Calculated properties

compound; space group; system; theory; remark; theoretical VBM–CBM gap [eV]; observed
FePdPt2Ni4; P-4m2; at 12 GPa; mBEEF; -; 0.00; -
hexagonal zinc(II) selenide; P6_3mc; ε_[11-20] = -1.6%, uniaxial; GW (G0W0@PBE); -; 2.43; "unstrained ZnSe (phase not stated): band gap 2.7 eV (300 K, direct; zincblende and wurtzite not distinguished)"
tetragonal SrMnGe; P4/nmm; -; PBEsol+SOC; -; 0.00; -
tetragonal dizirconium silicide; I4/mmm; -; HISS; -; 0.00; Zr2Si (tetragonal, I4/mcm): band gap 0 eV (metallic, no gap)
rhombohedral Zn2V3MnO8; R-3m; -; DFT-HSE06; -; 0.00; -
monoclinic SrAg2GeS2Se2; C2; -; DFT-PBEsol; doubtful: the gap is so narrow that the bands may be crossed or inverted; 0.03; -
Zr4SiN5; R-3m; at 6 GPa; optPBE-vdW; -; 0.00; -
monoclinic C16H8Br8GaS4Se8; C2/c; -; HSE06+D3(BJ); -; 0.00; -
monoclinic ZnN4H8Cl2; C2/m; -; DD-r2SCANH; -; 7.97; -
monoclinic Co2NiPd; P2_1/m; using the Co2NiCu cell parameters; BEEF-vdW; -; 0.00; -
trigonal La2CCl2; P-3m1; using the Gd2CCl2 cell parameters; HSE06+D3(BJ); -; 0.79; -
tetragonal yttrium dicarbide; I4/mmm; applied [100]–[001] shear of +3.6%; DFT (LDA); -; 0.00; unstrained YC2 (CaC2 type (C11a), body-centred tetragonal, I4/mmm): band gap 0 eV (a metal, no gap)
tetragonal MgSn3O4; I4mm; applied [110]–[001] shear of +1.2%; DFT (LDA); -; 0.96; -
cubic FePtPdCu; F-43m; -; DFT-PBEsol; -; 0.00; -
trigonal ordered Hf0.6Ti0.4Se1.8Te0.2; P3m1; ε_[11-20] = -1.5%, uniaxial; HSE06+D3(BJ); -; 0.00; -
Y6In3O2; I4/mmm; -; DFT-HSE06; -; 0.00; -
trigonal Hg3Zn3Se4Te2; P3m1; ε_[0001] = -1.5%, uniaxial; DFT-r2SCAN; doubtful: the gap is so narrow that the bands may be crossed or inverted; 0.10; -
trigonal BaHfPd2Sb2; P-3m1; -; DFT-HSE06; -; 0.00; -
tetragonal Ba2AgSbO6; I4/m; -; SCAN0; -; 3.03; -
rhombohedral CsBiSSe; R3m; -0.8% (0001) biaxial strain; TASK; -; 2.16; -
cubic ordered Cd0.25Hg0.75S; P-43m; +3% (110) biaxial strain; revTPSS; -; 0.00; -
tetragonal ScMn2Sn2; I4/mmm; -; PBEsol+DMFT; not the ground state; 0.00; -
orthorhombic mercury dichloride; Pnma; -; HSE06+D3; -; 4.34; band gap 4.4 eV
monoclinic Au8Ba2Bi3As; Pm; -; DFT-r2SCAN; -; 0.00; -
rhombohedral Ba3Bi2; R-3c; -; DD-r2SCANH; -; 1.45; -
ScPtCo2; P4/mmm; -; MN12-SX; -; 0.00; -
cubic VGaF3; Pm-3m; -1% (001) biaxial strain; DFT-HSE06; -; 1.76; -
monoclinic Nb4Mo8IrRh3; Cm; +3% biaxial strain in (001), no Poisson relaxation; DFT-HSE06; -; 0.00; -
triclinic C22H2F10O2S3; P-1; -; MS1; -; 1.98; -
monoclinic Cu2HgPbSeTe3; Cm; -; DFT-HSE06; -; 0.00; -
CdRuNi2C; P4/mmm; +4.5% uniaxial strain along [100]; r2SCAN+rVV10; -; 0.00; -
hexagonal NaBaAs; P-62m; -; DFT-PBEsol; -; 0.67; -